Calculated properties

With hybrid DFT (HSE06), we obtain for monoclinic AgAsO₃ [C2/c, No. 15] a calculated least direct gap of 2.51 eV and a calculated band gap with spin-orbit coupling of 2.26 eV.
With r2SCAN+rVV10, we obtain for orthorhombic Y₂PdTe₃ [Pnma, No. 62] a calculated least direct gap of 0.39 eV and a calculated band gap with spin-orbit coupling of 0.35 eV.
Calculations on monoclinic CaCuO₂ [C2/m, No. 12] with hybrid DFT (HSE06) yield a calculated least direct gap of 3.94 eV.
Calculations on monoclinic C₄H₈AgNO₄S₂ [P2₁/c, No. 14] with hybrid DFT (HSE06) yield a calculated least direct gap of 3.85 eV and a calculated band gap with spin-orbit coupling of 3.81 eV.
Calculations on orthorhombic TlThCl₅ [Immm, No. 71] with hybrid DFT (HSE06) yield a calculated least direct gap of 5.11 eV, a calculated band gap with spin-orbit coupling of 4.52 eV and a calculated least direct gap with spin-orbit coupling of 4.93 eV.
Calculations on orthorhombic Au₂O(SeO₃)₂ [Pba2, No. 32] with hybrid DFT (HSE06) yield a calculated least direct gap of 3.00 eV, a calculated band gap with spin-orbit coupling of 3.04 eV and a calculated least direct gap with spin-orbit coupling of 3.06 eV.
With hybrid DFT (HSE06), we obtain for orthorhombic AcMg₂VN₄ [Pmn2₁, No. 31] a calculated least direct gap of 3.58 eV, a calculated band gap with spin-orbit coupling of 3.34 eV and a calculated least direct gap with spin-orbit coupling of 3.52 eV.
Calculations on monoclinic CsSe₂IO₈ [C2/m, No. 12] with DFT (r2SCAN) yield a calculated least direct gap of 2.77 eV and a calculated band gap with spin-orbit coupling of 2.61 eV.